DFT results

a substitutional nitrogen impurity (N_O) in amorphous InGaZnO4 prepared by melt quenching at 3 K/ps (threefold O site in the pristine host, with Ga at 1.82 Å, Zn at 1.91 Å and In at 2.07 Å) was studied in DFT-HSE06 (remark: a learned potential made the glass; not checked against measurements, and a related check on crystals missed; the RPA puts such levels lower in energy; one site in one model), where its transition level below conduction band (+1/-1) equals 0.62 eV.
Within DFT-r2SCAN, a-In-Ga-Zn-O (In:Ga:Zn = 2:3:1) containing an O_i defect (site forming a peroxide in charge state 0, one O bonded to Ga (1.97 Å) and two In (2.33 and 2.58 Å), the other to two In (2.29 and 2.43 Å)) (remark: a learned potential made the glass; not checked against measurements, and a related check on crystals missed; a single hole may be bound too weakly; one site in one model) is found to have a transition level below conduction band (0/-1) of 0.90 eV, a transition level below conduction band (-1/-2) of 1.24 eV, a transition level above valence band (0/-1) of 0.80 eV and a transition level above valence band (-1/-2) of 0.46 eV.